First-principles data

Task: estimate the MACE-MPA-0 (machine-learned potential) result for a 2D form of HfZrVSe6.
Answer: energy of mixing from Hf2VSe6 and Zr2VSe6 as such sheets 0.976 meV/atom

Task: estimate the LAK result for the (010) surface of orthorhombic MgSiN2 (space group Pna21) (13.0 Å film).
Answer: electron affinity 2.25 eV

Q: What does r²SCAN give for the Nb2W5(001) surface (space group C2/m, no. 12) (d_slab = 15.7 Å)?
A: The density of states within about 0.2 eV of the Fermi level is 0.615 states/eV per atom.

Q: What does GGA-PBEsol give for MnCoSi (space group Pnma, no. 62)?
A: The net magnetic moment is 1.10 μB/atom.